## Ge3Ga3Sb3SeS2 in P31m
HSE06+D3(BJ) results
hole conductivity effective mass (directional harmonic mean): 0.246 m₀
modulus of rigidity (Hill average): 23.61 GPa
Hill Young's modulus EH: 58.27 GPa
highest Γ-point phonon frequency of the simulation cell: 312.6 cm⁻¹
GeGaSbSe–GeGaSbS mixing energy (P3m1 endmembers as reference): -1.322 meV atom⁻¹
Voigt-Reuss-Hill Poisson ratio ν_VRH: 0.234

## monoclinic InAlGa2As2Sb2 in Pm
r2SCAN results
hole conductivity effective mass (directional harmonic mean): 0.113 m₀
highest Γ-point phonon frequency of the simulation cell: 340.1 cm⁻¹
InGa3As2Sb2–InAl3As2Sb2 mixing energy (Pm endmembers as reference): 1.739 meV atom⁻¹

## tetragonal Zn4HgSeTe4 in I-4
PBEsol results
hole conductivity effective mass (directional harmonic mean): 0.150 m₀

## trigonal CsGaPH in P3m1
LDA results
hole conductivity effective mass (directional harmonic mean): 0.401 m₀
modulus of rigidity (Hill average): 26.59 GPa
Hill Young's modulus EH: 66.11 GPa
elastic constant C11: 97.72 GPa
elastic constant C12: 26.27 GPa

## cubic CsRb2As in Fm-3m
SCAN results
hole conductivity effective mass (directional harmonic mean): 0.897 m₀

## tetragonal AgRbK2OI2 in I4mm
LDA results
remark: doubtful
hole conductivity effective mass (directional harmonic mean): 2.211 m₀

## monoclinic Sr2P2O2S3 in C2/m
r2SCAN results
hole conductivity effective mass (directional harmonic mean): 0.351 m₀

## tetragonal CsRbLi2Te2 in P4mm
PBEsol results
hole conductivity effective mass (directional harmonic mean): 0.704 m₀
modulus of rigidity (Hill average): 10.08 GPa
Hill Young's modulus EH: 25.48 GPa
elastic constant C11: 35.69 GPa
elastic constant C12: 8.50 GPa

## Pb4S3Se in I4/mmm
r2SCAN results
hole conductivity effective mass (directional harmonic mean): 0.138 m₀

## monoclinic InCu3S2 in C2/m
PBEsol results
remark: doubtful: the gap is so narrow that the bands may be inverted
hole conductivity effective mass (directional harmonic mean): 0.298 m₀

## triclinic AgN2Te in P-1
optB88-vdW results
hole conductivity effective mass (directional harmonic mean): 0.603 m₀
modulus of rigidity (Hill average): 3.64 GPa
Hill Young's modulus EH: 9.47 GPa
highest Γ-point phonon frequency of the simulation cell: 2316 cm⁻¹
Voigt-Reuss-Hill Poisson ratio ν_VRH: 0.302

## In4AlSb5 in Imm2
r²SCAN+D3(BJ) results
hole conductivity effective mass (directional harmonic mean): 0.081 m₀

## trigonal Li2BaCaAs2 in P-3m1
PBEsol results
hole conductivity effective mass (directional harmonic mean): 0.175 m₀
modulus of rigidity (Hill average): 33.14 GPa
Hill Young's modulus EH: 79.20 GPa
elastic constant C11: 94.07 GPa
elastic constant C12: 19.07 GPa

## rhombohedral Mg2Zn3S4Te in R3m
r²SCAN+D4 results
hole conductivity effective mass (directional harmonic mean): 0.422 m₀

## orthorhombic YTaN2O in Pmc2_1
PBEsol results
hole conductivity effective mass (directional harmonic mean): 0.663 m₀
modulus of rigidity (Hill average): 97.27 GPa
Hill Young's modulus EH: 245.7 GPa
Voigt-Reuss-Hill Poisson ratio ν_VRH: 0.263
aggregate compressional wave velocity VP: 6.001 km s⁻¹

## monoclinic Sc2AlN3 in P2_1/m
PBEsol results
hole conductivity effective mass (directional harmonic mean): 0.424 m₀
modulus of rigidity (Hill average): 155.0 GPa
Hill Young's modulus EH: 377.3 GPa
Voigt-Reuss-Hill Poisson ratio ν_VRH: 0.217
aggregate compressional wave velocity VP: 10.01 km s⁻¹

## rhombohedral strontium zinc oxide in R-3m
WC results
hole conductivity effective mass (directional harmonic mean): 1.370 m₀

## orthorhombic MgHgS2 in Pmn2_1
TPSS results
hole conductivity effective mass (directional harmonic mean): 0.960 m₀

## KAlGeO4 in I-4
SOGGA11 results
hole conductivity effective mass (directional harmonic mean): 3.139 m₀

## rhombohedral RbScSe2 in R-3m
TASK results
hole conductivity effective mass (directional harmonic mean): 0.482 m₀

## tetragonal CdAt2 in P4_2/nmc
HLE17 results
remark: doubtful
hole conductivity effective mass (directional harmonic mean): 0.913 m₀

## monoclinic Cs2KLa3Se6 in C2/m
r2SCAN results
hole conductivity effective mass (directional harmonic mean): 0.689 m₀
highest Γ-point phonon frequency of the simulation cell: 164.5 cm⁻¹

## ScTaO4 in Cmmm
WC results
hole conductivity effective mass (directional harmonic mean): 2.097 m₀

## tetragonal NaInS2 in I-42d
r2SCAN results
hole conductivity effective mass (directional harmonic mean): 0.718 m₀